Calculations on Y–O bond cleavage in Y(OH)F(H$_{2}$O)-OY(OH)$_{2}$(H$_{2}$O) (a cluster model of Y$_{2}$O$_{3}$) by OH⁻ in aqueous solution (explicit solvation by 3 extra waters, 1 molar etchant, hydrolytic mechanism) with LC-ωPBE-D3(BJ)/SMD//B3LYP-D4 (remark: this method missed its lab check; includes the metal's uptake of water; the metal may hold too few waters; forms with a further bridge, which can be much lower, were left out) yield a free energy change from the separate reactants to the Y-O bond-breaking transition state at 25 °C of -41.5 kJ/mol and a Gibbs free energy change from the separated reactants to the product complex at 25 °C of -47.0 kJ/mol. With ωB97M-V/C-PCM//B3LYP-D4, we obtain for Sn–O bond cleavage in Sn(OH)-OSnOH (a cluster model of SnO) by OH⁻ in aqueous solution (explicit solvation by 3 extra waters, 1 molar etchant, hydrolytic mechanism) (remark: this method missed its lab check; no saddle was found, so a constrained structure stands in for it; includes the metal's uptake of water; the metal may hold too few waters; forms with a further bridge, which can be much lower, were left out) a free energy change from the separate reactants to the Sn-O bond-breaking transition state at 25 °C of -89.5 kJ/mol. With r2SCAN-D4/SMD//B3LYP-D4, we obtain for the aqueous cleavage of the Ge-Si bond of GeH2(OH)-SiH3 (a cluster model of SiGe) by HF with H3O⁺ (3 further explicit waters, etchant at 1 mol/L, its parts already together, direct path with no adduct) (remark: this method missed its lab check) a transition-state free energy at 25 °C for germanium–fluorine bond formation, germanium–silicon bond cleavage and 3 hydrogen transfers, referenced to infinitely separated reactants of 159.8 kJ/mol and a Gibbs free energy change from the separated reactants to the product complex at 25 °C of -13.5 kJ/mol.